Simulation summary

We ran MS-PBEl on CoMn2Cr in Fm-3m, #225 (remark: doubtful) and found that its N(E) within ~0.2 eV of EF is 0.412 states/eV per atom, its average Fermi velocity is 3.087 10⁵ m/s, its spin polarization around the Fermi energy is 78.57 % and its maximum local spin moment is 3.182 μ_B.

When AgCuB2Se4 in I-4, #82 (+1% biaxial strain in the (001) plane) is calculated with DFT-r2SCAN, the V/N is 18.2 Å³ per atom.

We ran DFT-r2SCAN on SnAg4Sc5 in P4/mmm, #123 and found that its V/N is 20.5 Å³ per atom.

When GaAl3As4 in R3m (-3% biaxial strain in the (0001) plane) is calculated with WC, the V/N is 22.2 Å³ per atom.